DFT results

Crystal, Case, Theory, Remark, Fraction of the band's vibrational character from the assigned motion [%]
otherwise H-covered Si(001)-2×1, "band of the Si-Si stretch of SiH3 bonded to Si (mixed with the motion of the slab's own bonds; one mode per cell) at the reacting site after the step Si2H6(g) → SiH3* + SiH3* (at the two atoms of one dimer (bare Si and bare C)), 2.4 nm² cell", r²SCAN+rVV10, "the product may have lower forms; less sure, as it couples to atoms that were held", 68
OH-terminated monoclinic HfO2(001) (7.6 bridging OH nm⁻²), "band of the antisymmetric Hf-O stretch of OH bonded to two Hf (mixed with the symmetric Hf-O stretch of OH bonded to two Hf; Hf-O stretch of OH bonded to two Hf; 2 modes per cell) at the reacting site after the step O-H* + O-HfCl3* → (O)2HfCl2* + HCl (earlier: HfCl4 binds at O-H and loses Cl as HCl; one surface proton had also moved), slab model with a cell area of 1.1 nm²", r²SCAN+rVV10, "the product may have lower forms; less sure, as it couples to atoms that were held", 45
α-cristobalite SiO2(101) with 4.9 single silanols per nm², "band of the bend of OH bonded to Hf and Si (mixed with the Si-O stretch of OH bonded to Si; bend of OH bonded to Si; 2 modes per cell) at the reacting site before the step Hf-O-H* + SiH3(NiPr2) → Hf-O-SiH3* + HNiPr2 (earlier: HfCl4 binds at O-H and loses Cl as HCl, then H2O replaces the grafted group's Cl with OH, releasing HCl (three times)), 1.6 nm² cell", r²SCAN+rVV10, -, 36